Calculated properties

PBEsol predicts that cubic Ag1 Cl6 Cs1 Fr1 Ga1 [F-43m, #216] (fixed FrCsAgInCl6 cell) (remark: without LO-TO splitting) has a highest-frequency Γ mode without LO–TO splitting of 245 cm-1.